Computed values

When a pair made of F replacing O and a Si-on-Hf antisite (F(O)–Si(Hf)) in tetragonal HfSiO4 [#141] (charge 0, spin 1/2, about C1 symmetry, nucleus: O with 2 Si at 1.67 to 1.75 Å and 1 Hf at 2.25 Å, 1.75 Å from the atom with the most spin) is calculated with DFT-HSE06, the atomic p spin population ρp (PAW sphere) is 0.026 electrons.
We ran r²SCAN-D4//ωB97X-D3(BJ) on the gas-phase ion-pair formation e⁻ + NbF4(OiPr) → NbF4⁻ + OiPr⁺ (rearranged) + e⁻ (remark: not checked against measurements) and found that its thermodynamic threshold energy at 0 K is 8.43 eV.
We ran DFT-r2SCAN on the P-4m2 phase of InAlP2 with beryllium substituted for 3.12% of its aluminum atoms (3.4×10²⁰ dopants per cm³) (ordered alloy, periodic array of neutral dopants, at the undoped r2SCAN lattice, no spin-orbit coupling) (remark: not checked against measurements) and found that its hole Fermi energy measured down from the top of the valence band is 0.149 eV and its EC − EF is 2.054 eV.
When Pb on Al's site in GaAl3P4 [P-43m] (an ordered alloy) is calculated with DD-RSH-CAM (remark: a lower state may be missing; this method missed its lab check on levels), the zero-phonon line for hole capture in charge state 0 is 2.02 eV, the dFC (hole capture, initial charge state 0) is 0.25 eV, the mean phonon energy of the q → q + 1 hole-capture transition with q = 0 is 39 meV, the Huang–Rhys factor S (lower bound, hole capture, q = 0) is 6.4, the classical barrier for nonradiative hole capture in charge state 0 is 3.14 eV and the peak photon energy emitted if hole capture by the 0 charge state is radiative is 1.77 eV.
When a surface Pd atom (bonded to 9 Pd, and to Cl of the adsorbate; level with the adsorbate-free surface's top heavy atom; one of 6 alike) beside reacted Si2Cl6 (split into Cl3Si (on Pd), 2 × Cl (on Pd) and ClSi (on Pd)) on pristine Pd(111) (coverage 0.95 per nm²) is calculated with PBEsol ΔSCF on r²SCAN+rVV10 geometries (remark: its lab check passed, but had no case like this; other products may be lower), the Pd 3d5/2 BE (vs. EF, one-point calibration to experiment) is 334.98 eV and the Pd 3d5/2 relative binding energy (substrate line set to zero) is -0.10 eV.
When HCOOH* → CHOH* + O* on Ir(211) precovered with 1.8 CH2CHCH2/nm² (1.09 nm² cell) is calculated with harmonic transition-state theory on RPBE//rev-vdW-DF2 (remark: any barrier to entering the layer is left out), the decadic logarithm of the reactive sticking coefficient at 300 °C in the absence of blocking by the layer is -10.2.
When the reaction MoO(PhEt)* → MoO* + PhEt* on Mo(321) (PhEt: ethylbenzene) is calculated with harmonic transition-state theory on r²SCAN+rVV10//rev-vdW-DF2 (remark: the same calculation in rev-vdW-DF2 missed its lab check on barriers; an adsorbate's ring lies on the surface, and has nearly left its metal), the log10 k_fwd (s⁻¹) at 200 °C is 3.4, the log10 k_fwd (s⁻¹) at 300 °C is 5.0 and the log10 k_fwd (s⁻¹) at 400 °C is 6.2.
When gallium vacancy near the heterointerface of pseudomorphic Al0.25Ga0.75N grown on GaN(0001) (6.2 Å into the GaN from interface 1, the Ga face, (0001), of GaN against Al0.25Ga0.75N, at a site bonded to 4 N) is calculated with DFT-r2SCAN (remark: one site in one model; the same calculation in HSE06 missed its lab check), the thermodynamic charge-state transition energy (0/-1) from the valence band top of GaN is 0.95 eV, the thermodynamic charge-state transition energy (-1/-2) from the valence band top of GaN is 1.34 eV and the thermodynamic charge-state transition energy (-2/-3) from the valence band top of GaN is 1.75 eV.
When a Zn atom (with a share of the trapped electrons; neighbours O at 1.99, 2.00 and 2.17 Å; nearest metal Ga at 2.44 Å; 1.78 Å from the defect) at an O vacancy holding one H (charge -1; as H on metal; the missing O was bonded to 1 Ga and 3 Zn; nearest metals Ga at 1.6 Å, Zn at 1.8 Å, Zn at 2.1 Å, Zn at 2.7 Å and Ga at 3.2 Å) in a-GaZnO (Ga:Zn = 1:5) is calculated with r²SCAN ΔSCF (remark: not checked against measurements; a learned potential made the glass; metals trap two of the electrons, and in HSE06 such forms are almost never as stable as charge +1; without the cell's charged background, about 0.2 eV higher per unit of positive charge), the Zn 2p BE shift vs. mean Zn BE of the defect-free film is 0.04 eV.
When hexagonal HfB2 [#191] (AlB2-type structure, in tension along [2-1-10], other stresses relaxed) is calculated with DFT-r2SCAN (remark: not checked against measurements; in r2SCAN an instability sets in before the peak), the ε_eng at peak tensile stress is 25 %.
When the band of the bend of GeH bonded to Ge and two Si (2 modes per cell) at the reacting site after the step O-H* + Hf(NMe2)4 → O-Hf(NMe2)3* + HNMe2 on Si0.5Ge0.5(100) with OH on the Si atom and H on the Ge atom of every dimer, alternating sides along the row (1.2 nm² cell) is calculated with DFT-PBEsol (remark: one random arrangement of the alloy; the product may have lower forms), the intensity-weighted band centre (harmonic) is 533 cm-1.
We ran HSE06-D3(BJ)//r²SCAN+rVV10 with a ωB97M-V cluster correction on the reaction O-SiMe2Cl* + NH3 → O-SiMe2(NH2)* + HCl (co-reactant's ligand exchange; following O-H* + SiMe2Cl2 → O-SiMe2Cl* + HCl; the grafted Si is bonded to one O of the surface) on SiO2(101) (α-cristobalite, 4.9 single silanols/nm²) (1.63 nm² cell) (remark: r2SCAN+rVV10 missed its lab check on barriers; a higher saddle may lie on the way) and found that its barrier height ΔE‡ referenced to the adsorbed reactant state is 0.86 eV, its ETS relative to the separated reactants is 0.18 eV, its barrier for the reverse step from an intermediate is 0.64 eV and its overall barrier Eb (biggest climb from any state to a downstream state, up to and including desorption) is 1.07 eV.
We ran DFT-HSE06 on a pair made of Be replacing Ga and Ge replacing Ga (Be(Ga)–Ge(Ga)) in β-Ga2O3 [#12] (in its lowest form at each charge) (remark: not checked against measurements) and found that its relaxation volume ΔV_rel of the 0 charge state is -8.8 Å3, its formation energy sensitivity to equibiaxial tensile strain in the (001) plane for the defect with charge 0, ∂E_form/∂ε is 127 meV/% and its ∂E_form/∂ε for [100] uniaxial loading with free lateral relaxation, tensile strain positive, charge 0 is 9 meV/%.
When a 4-atom Ni cluster on the hydroxylated m-HfO2 (-111) surface, with terminal and bridging OH coverages of 2.3 and 2.3 nm⁻² (unreacted with the surface) is calculated with DFT-PBEsol (remark: the same calculation in r2SCAN+rVV10 missed its lab check), the total energy difference, heaped or upright configuration minus flat-lying configuration is -0.79 eV.
We ran DD-PBE0 on HSE06 geometries on a pair made of C replacing Al and Y replacing Al (C(Al)–Y(Al)) in alpha-Al2O3 (charge +2, spin 1/2, about C1 symmetry, nucleus: Al with 6 O at 1.81 to 2.01 Å, 2.01 Å from the atom with the most spin) (remark: the isotropic part lacks core polarization) and found that its a_iso(²⁷Al) is -11.1 MHz and its b(²⁷Al) = (A∥ − A_iso)/2 is 0.88 MHz.
We ran DFT-r2SCAN on O_N-doped cubic BN (F-43m) at 1.56% N-site occupancy (1.3×10^21 cm^-3) (periodic array of neutral dopants, at the undoped r2SCAN lattice, no spin-orbit coupling) (remark: the same calculation in HSE06 missed its lab check; the Fermi level is uncertain) and found that its Fermi level position with respect to the valence band edge (EF − Ev) is 5.269 eV.
When a Ga atom (in C4H10Ga; bonded to 2 C, and to 2 O of the surface) of the adsorbed product of the step O-H* + GaEt3 → O-GaEt2* + C2H6 on hydroxylated rutile SnO2(110) with terminal OH groups at 4.7 per nm² and bridging OH groups at 4.7 per nm² (coverage 0.78 per nm²) is calculated with HSE06 ΔSCF on r²SCAN+rVV10 geometries (remark: its lab check passed, but had no case like this; its calibration, in a metal, may not carry over; the product may have lower forms), the Ga 2p3/2 core ionization energy (relative to the vacuum level of the surface with no adsorbate, calibrated using one experimental peak) is 1122.12 eV.
When a Si atom (bonded to 2 H and 2 Cl, and to O of the surface) of intact adsorbed SiH2Cl2 on AlN(10-10) with coadsorbed OH and H, one on each first-layer Al and N atom, respectively (coverage 1.08 per nm²) is calculated with r²SCAN ΔSCF on r²SCAN+rVV10 geometries (remark: its lab check passed, but had no case like this; the surface is metastable, as it has a lower form), the Si 2p3/2 core ionization energy (relative to the vacuum level of the surface with no adsorbate, calibrated using one experimental peak) is 106.89 eV.
When a pair made of Ca replacing Ga and S replacing N (Ca(Ga)–S(N)) in wurtzite GaN [#186] (charge 0, C3v symmetry, local vibrational mode: the 2nd highest of 2, mainly a stretch of Ga-S, degenerate, in a phonon gap) is calculated with DFT-r2SCAN (remark: its lab check passed, but had no case like this), the Δω_harm (³²S → ³⁴S, defect S atom) is -8.8 cm-1.
When Si dangling bond back-bonded to two N and one O near the Si4O5N2/Si(001) interface (4.1 Å into the amorphous Si4O5N2 from interface 1, total charge 0, reaction: Si-H + HCl → Si-Cl + H2) is calculated with HSE06 + transition-state theory with a kT/h prefactor (remark: one path at one site in one model; not checked against measurements), the common logarithm of the forward rate coefficient in s⁻¹, with zero-point correction, at 125 °C is 5.0, the common logarithm of the forward rate coefficient in s⁻¹, with zero-point correction, at 400 °C is 8.5, the common logarithm of the zero-point-corrected back-reaction rate in s⁻¹ at 125 °C is 4.1 and the common logarithm of the zero-point-corrected back-reaction rate in s⁻¹ at 400 °C is 7.9.
When interstitial Pd (Pd(i)) in hexagonal La2O3 [#164] (in the lowest form on its migration path) is calculated with DFT-HSE06 (remark: a rival form or path lies close; not checked against measurements), the relaxation volume ΔV_rel of the 0 charge state is 26.2 Å3.
We ran r²SCAN + T-matrix on Au on C's site in C [Fd-3m] (charge -1, 2 unpaired electrons) (remark: not checked against measurements; leaves out scattering by the defect's spin or reorientation; rough, as its spin state depends on the k-points) and found that its frequency of the lowest phonon-scattering resonance, sharp or broad, determined from scattering phase shifts is 3.2 THz.
We ran DFT-r2SCAN on cubic GaSb [#216] (in tension along [100], other stresses relaxed) and found that its bond distance r_Ga–Sb (bond with the largest elongation, ε_tensile = 12.5%) is 2.725 Å, its bond distance r_Ga–Sb (bond with the largest elongation, ε_tensile = 15%) is 2.742 Å, its bond distance r_Ga–Sb (bond with the largest elongation, ε_tensile = 17.5%) is 2.762 Å, its bond distance r_Ga–Sb (bond with the largest elongation, ε_tensile = 20%) is 2.782 Å, its bond distance r_Ga–Sb (bond with the largest elongation, ε_tensile = 22.5%) is 2.800 Å and its bond distance r_Ga–Sb (bond with the largest elongation, ε_tensile = 25%) is 2.818 Å.
We ran LAK on r²SCAN geometries on an O atom (bonded to 2 In and 2 Zn at 1.98 to 2.22 Å) (the lower in coupling of 2 such) in a-InZnO (In:Zn = 1:2) (defect-free, quenched sample 7) (remark: such values missed their lab check; a learned potential made the glass) and found that its ¹⁷O NMR quadrupolar coupling parameter C_Q is 1.91 MHz.
When diffusion of B within the plane of the Σ3 (111)/[1-10] symmetric tilt GB of FCC Rh is calculated with RPBE (remark: the same calculation in r2SCAN missed its lab check), the sum of migration energy along [1-10] and any defect formation energy is 1.59 eV, the sum of migration energy along [11-2] and any defect formation energy is 1.59 eV, the activation energy in the easiest direction minus the bulk value is -0.45 eV and the Qgb,min − Q_bulk + E_seg is -0.45 eV.
We ran DFT-r2SCAN on C_Si at the vacancy-type Frank partial in cubic Si [#227] (Burgers vector 1/3⟨111⟩, line along ⟨110⟩, fault plane (111), core structure: 5/7 ring, with every atom fourfold, one defect per 15.4 Å of line) (remark: this method missed its lab check) and found that its defect–dislocation binding energy at EF = EV + 0.15 eV, positive for attraction is 1.70 eV and its defect–dislocation binding energy at EF = EV + 0.54 eV, positive for attraction is 1.70 eV.
We ran HISS on C_i near the SiO2/4H-SiC interface on the polar c-plane faces (4.5 Å into the amorphous SiO2 from interface 2, the C face, (000-1), of 4H-SiC against SiO2, bonded to 1 O + 1 Si at charge +2, bonded to 1 O + 2 Si at charge -2) (remark: one site in one model; one charge is only metastable; includes a wider rearrangement of the stack; its rebonding leaves an atom further out short of a bond; involves a charge that breaks a bond of the interface's own; not converged with the cell's size; the same calculation in HSE06 missed its lab check) and found that its Et − Ev (-1/-2), 4H-SiC is 4.47 eV.
When the gas-phase abstraction Ru(cymene)(tmm) + F → Ru(cyclo[C(C(CH3)2)CHCHC(CH3)CHCH])(tmm) + HF (cymene: p-cymene, tmm: trimethylenemethane) is calculated with ωB97M-V//ωB97X-D3(BJ) (remark: this method missed its lab check on transition metals' reaction enthalpies), the 298 K reaction enthalpy is -191.4 kJ mol⁻¹, the ΔrG(100 °C, 1 bar) is -199.0 kJ mol⁻¹, the ΔrG(200 °C, 1 bar) is -201.1 kJ mol⁻¹, the ΔrG(300 °C, 1 bar) is -203.2 kJ mol⁻¹ and the ΔrG(400 °C, 1 bar) is -205.3 kJ mol⁻¹.
We ran DFT-r2SCAN on a Ga atom (bonded to 5 O; 2.72 Å from the defect) at an O vacancy holding two H (charge +2; as one H on metal and a hydroxyl; the missing O was bonded to 2 In and 1 Ga; nearest metals Ga at 1.8 Å, In at 2.3 Å, In at 2.9 Å, In at 3.7 Å and Ga at 3.7 Å) in a-InGaO (In:Ga = 1:1) (remark: not checked against measurements; a learned potential made the glass; without the cell's charged background, about 0.2 eV higher per unit of positive charge; with the core hole its sign may differ) and found that its Ga 1s BE shift (initial state only) vs. mean Ga BE of the defect-free film is -0.14 eV and its initial-state gallium 1s core-electron binding energy minus that of the same atom without the defect is 0.28 eV.
We ran LAK on r²SCAN geometries on an O atom (bonded to 4 In at 2.11 to 2.52 Å) in In-Ga-Zn oxide (amorphous, 3:1:1 metal atomic ratio) (defect-free, quenched sample 8) (remark: such values missed their lab check; a learned potential made the glass) and found that its ¹⁷O NMR quadrupolar coupling parameter C_Q is 2.86 MHz.
We ran r²SCAN-D4/SMD//B3LYP-D4 on the aqueous cleavage of the Ti-O bond of Ti(OH)2F-OTi(OH)3 (a cluster model of TiO2) by HF with H3O⁺ (3 further explicit waters, etchant at 1 mol/L, its parts already together, a path on which the metal first binds the new group) (remark: this method missed its lab check; includes the metal's uptake of water; the metal may hold too few waters; forms with a further bridge, which can be much lower, were left out) and found that its reactant-complex free energy at 25 °C, referenced to the free reactants is -43.2 kJ mol⁻¹, its G(TS1) − G(separated reactants) for Ti–F bond formation with H transfer at 25 °C is -20.2 kJ mol⁻¹, its G(intermediate) − G(separated reactants) at 25 °C (bond intact, new non-aqua ligand on the metal) is -81.9 kJ mol⁻¹, its Gibbs free energy of TS2 (Ti–O bond cleavage) relative to the separated reactants at 25 °C is -17.5 kJ mol⁻¹ and its Gibbs free energy change from the separated reactants to the product complex at 25 °C is -41.1 kJ mol⁻¹.
We ran HSE06 on r²SCAN geometries on a Ga atom (bonded to 4 O; 2.87 Å from the defect) at an O vacancy holding one H (charge -1; as H on metal; the missing O was bonded to 2 Ga and 1 Zn; nearest metals Ga at 1.6 Å, Zn at 1.7 Å, Ga at 1.9 Å, Ga at 2.9 Å and Zn at 3.4 Å) in In-Ga-Zn oxide (amorphous, 1:3:2 metal atomic ratio) (remark: such values missed their lab check; a learned potential made the glass; it may ionize in a larger cell; metals trap two of the electrons, and in HSE06 such forms are almost never as stable as charge +1) and found that its ⁷¹Ga quadrupole coupling C_Q (eQV_zz/h) is 23.0 MHz.